DFT (r2SCAN) gives MgTiNb2 in P-3m1 a heat of formation of 0.04 eV/atom.
DFT (r2SCAN) predicts that rhombohedral Al₂FeTa in R3m has a heat of formation of -0.25 eV/atom.
DFT (r2SCAN) gives hexagonal GeN₃Ti₄ in P6₃/mmc a heat of formation of -1.62 eV/atom.
r2SCAN+rVV10 predicts that monoclinic GeIr₂O₇ in C2/c has a heat of formation of -1.11 eV/atom.
DFT (r2SCAN) predicts that monoclinic K₂Mo₃Na₂O₁₂V in Cc has a heat of formation of -2.27 eV/atom.
r2SCAN+U gives hexagonal Cu₃La₄MoO₁₂ in P6₃/mmc a heat of formation of -2.59 eV/atom.
DFT (r2SCAN) predicts that alpha-divanadium carbide has a heat of formation of -0.56 eV/atom. Measurements on V2C (phase not stated) find a formation enthalpy of -147.28 kJ/mol (298 K).
DFT (r2SCAN) gives hexagonal AlCHf in P6₃/mmc a heat of formation of -0.59 eV/atom.
DFT (r2SCAN) predicts that orthorhombic AsSSc in Pnma has a heat of formation of -1.52 eV/atom.
DFT (r2SCAN) predicts that anti-CdCl2-type Cs2O in R-3m has a heat of formation of -1.11 eV/atom. When it is measured, the formation enthalpy is -346 kJ/mol (hexagonal, 298 K).
r2SCAN+rVV10 predicts that tetragonal Al₂CoS₄ in I4̄2m has a heat of formation of -1.03 eV/atom.
r2SCAN+U gives orthorhombic vanadium(II) phosphate in Cmce a heat of formation of -2.45 eV/atom.
r2SCAN+rVV10 predicts that monoclinic Al₂HfTe₅ in P2₁/m has a heat of formation of -0.68 eV/atom.
DFT (r2SCAN) gives monoclinic Ni₃Pd₁₁Sb₂ in C2/m a heat of formation of -0.19 eV/atom.
DFT (r2SCAN) gives monoclinic zinc metasilicate in Cm a heat of formation of -2.34 eV/atom. In experiments on ZnSiO3 (phase not stated), the formation enthalpy is -1260 kJ/mol (298 K).
r2SCAN+rVV10 gives SbAs in Pmna a heat of formation of 0.03 eV/atom.